Simulation summary

At the B2GP-PLYP-D3(BJ)//ωB97X-D3(BJ) level, gaseous TeOCl2 (name: dichlorooxotellurium) shows an adiabatic electron affinity of 2.71 eV.

According to PBE0-D3(BJ)//ωB97X-D3(BJ), gaseous SiH2MeCl (name: chloro(methyl)silane) (remark: this method's mean absolute error is over its lab check's limit; the ion is at best metastable) has an adiabatic electron affinity of -0.46 eV.

At the ωB97M-V//ωB97X-D3(BJ) level, gaseous AlMe2(OiPr) (name: isopropoxodimethylaluminium (DMAI)) (remark: not checked against measurements; the ion is at best metastable) shows an adiabatic electron affinity of -0.18 eV and a VDE (anion) of 0.61 eV.

According to ωB97M-V//ωB97X-D3(BJ), gaseous SnCl2(NC4H8) (name: dichloro(pyrrolidino)tin) (remark: not checked against measurements) has an adiabatic electron affinity of 3.01 eV.

At the ωB97M-V//ωB97X-D3(BJ) level, gaseous Ni(Me-amd) (name: (N,N'-dimethylacetamidinato)nickel) (remark: not checked against measurements; spin-contaminated; lacks the spin-orbit correction) shows an adiabatic EA (anion rearranges during geometry optimization) of 0.44 eV.

At the r2SCAN-D4//ωB97X-D3(BJ) level, gaseous SF6 (name: sulfur hexafluoride) (remark: this method's mean absolute error is over its lab check's limit) shows an adiabatic electron affinity of 1.74 eV.

According to ωB97M-V//ωB97X-D3(BJ), gaseous FSO3H (name: fluorosulfonic acid) (remark: not checked against measurements) has an adiabatic electron affinity EA_ad (anion fragments into a weakly bound complex) of 2.10 eV and a vertical detachment energy of the anion (weakly bound fragments) of 4.38 eV.

At the B2GP-PLYP-D3(BJ)//ωB97X-D3(BJ) level, gaseous SnH3(iPr) (name: trihydrido(isopropyl)tin) (remark: not checked against measurements; the ion is at best metastable) shows an adiabatic electron affinity of -0.61 eV and a VDE (anion) of 0.93 eV.

At the ωB97M-V//ωB97X-D3(BJ) level, gaseous CH2C (remark: not checked against measurements) shows an adiabatic electron affinity of 0.42 eV.

According to ωB97M-V//ωB97X-D3(BJ), gaseous In(acac) (name: (acetylacetonato)indium) (remark: not checked against measurements; the ion is at best metastable) has an adiabatic electron affinity of -0.01 eV and a VDE (anion) of 0.36 eV.

According to PBE0-D3(BJ)//ωB97X-D3(BJ), gaseous ZnCl(dmp) (name: chloro(3-dimethylaminopropyl)zinc) (remark: not checked against measurements; the ion is at best metastable; a dipole-bound anion wouldn't show in this basis) has an adiabatic electron affinity of -0.19 eV.

According to PBE0-D3(BJ)//ωB97X-D3(BJ), gaseous CoH2F (name: fluorodihydridocobalt) (remark: not checked against measurements; a ground state's spin is unsure; a species has a lower, rearranged form; a structure keeps a stray imaginary mode) has an adiabatic electron affinity of 3.30 eV.

At the PBE0-D3(BJ)//ωB97X-D3(BJ) level, gaseous TeH(SiMe3) (name: hydrido(trimethylsilyl)tellurium) (remark: not checked against measurements; the ion is at best metastable) shows an adiabatic electron affinity of -0.17 eV and a VDE (anion) of 1.42 eV.

At the CCSD(T)//ωB97X-D3(BJ) level, gaseous AlH2(NEt2) (name: (diethylamido)dihydridoaluminium) (remark: not checked against measurements; the ion is at best metastable) shows an adiabatic electron affinity of -0.03 eV and a VDE (anion) of 0.58 eV.

At the CCSD(T)//ωB97X-D3(BJ) level, gaseous LuBr (name: lutetium monobromide) (remark: not checked against measurements; includes a large, rough spin-orbit shift; more diffuse functions might bind the anion more) shows an adiabatic electron affinity of 0.44 eV and a VDE (anion) of 0.43 eV.

At the r2SCAN-D4//ωB97X-D3(BJ) level, gaseous NiPr2 (name: diisopropylaminyl radical) (remark: this method's mean absolute error is over its lab check's limit) shows an adiabatic electron affinity of 0.65 eV.

At the B2GP-PLYP-D3(BJ)//ωB97X-D3(BJ) level, gaseous C2H3Cl (name: chloroethylene) (remark: not checked against measurements; the ion is at best metastable) shows an adiabatic electron affinity EA_ad (anion fragments into a weakly bound complex) of -0.11 eV.

At the B2GP-PLYP-D3(BJ)//ωB97X-D3(BJ) level, gaseous MoO2Me (name: methyldioxomolybdenum) (remark: not checked against measurements; a ground state's spin is unsure) shows an adiabatic electron affinity of 1.70 eV.

According to CCSD(T)//ωB97X-D3(BJ), gaseous TeF5 (name: tellurium pentafluoride) has an adiabatic electron affinity of 5.21 eV.

According to r2SCAN-D4//ωB97X-D3(BJ), gaseous SeHF (name: fluorohydridoselenium) (remark: this method's mean absolute error is over its lab check's limit) has an adiabatic electron affinity of 1.32 eV.

According to ωB97M-V//ωB97X-D3(BJ), gaseous ZrCl3(PMe3) (name: trichloro(trimethylphosphine)zirconium) (remark: not checked against measurements) has an adiabatic electron affinity of 1.02 eV.

According to ωB97M-V//ωB97X-D3(BJ), gaseous AlMe(OMe)2 (name: dimethoxo(methyl)aluminium) (remark: not checked against measurements; the ion is at best metastable) has an adiabatic electron affinity of -0.17 eV and a VDE (anion) of 0.78 eV.

According to ωB97M-V//ωB97X-D3(BJ), gaseous LaMe(OH) (name: hydroxo(methyl)lanthanum) (remark: not checked against measurements) has an adiabatic electron affinity of 0.68 eV.

At the CCSD(T)//ωB97X-D3(BJ) level, gaseous BMe2(NCO) (name: (isocyanato)dimethylborane) (remark: not checked against measurements; the ion is at best metastable) shows an adiabatic electron affinity of -0.28 eV and a VDE (anion) of 1.15 eV.

At the r2SCAN-D4//ωB97X-D3(BJ) level, gaseous Si(CF3)Cl3 (name: trichloro(trifluoromethyl)silane) (remark: this method's mean absolute error is over its lab check's limit) shows an adiabatic electron affinity of 1.04 eV.

According to B2GP-PLYP-D3(BJ)//ωB97X-D3(BJ), gaseous acnac (name: the neutral radical of the 4-methylamino-3-penten-2-onato ligand) has an adiabatic electron affinity of 2.40 eV.

At the B2GP-PLYP-D3(BJ)//ωB97X-D3(BJ) level, gaseous SOCl (name: chlorooxosulfur) (remark: a ground state's spin is unsure) shows an adiabatic electron affinity of 1.90 eV.

At the r2SCAN-D4//ωB97X-D3(BJ) level, gaseous SeF5 (name: selenium pentafluoride) (remark: this method's mean absolute error is over its lab check's limit) shows an adiabatic electron affinity of 4.99 eV.

According to r2SCAN-D4//ωB97X-D3(BJ), gaseous CF3CF=CH2 (name: 2,3,3,3-tetrafluoropropene) (remark: this method's mean absolute error is over its lab check's limit; the ion is at best metastable) has an adiabatic electron affinity of -0.24 eV.

At the ωB97M-V//ωB97X-D3(BJ) level, gaseous ZrCl2(dmp) (name: dichloro(3-dimethylaminopropyl)zirconium) (remark: not checked against measurements) shows an adiabatic electron affinity of 0.45 eV.

According to ωB97M-V//ωB97X-D3(BJ), gaseous AlCl3(PMe3) (name: trichloro(trimethylphosphine)aluminium) (remark: not checked against measurements; the ion is at best metastable; a dipole-bound anion wouldn't show in this basis) has an adiabatic electron affinity EA_ad (anion fragments into a weakly bound complex) of 0.00 eV.

At the r2SCAN-D4//ωB97X-D3(BJ) level, gaseous AlMe(acac) (name: (acetylacetonato)(methyl)aluminium) (remark: not checked against measurements; a ground state's spin is unsure) shows an adiabatic electron affinity of 0.89 eV and a VDE (anion) of 1.14 eV.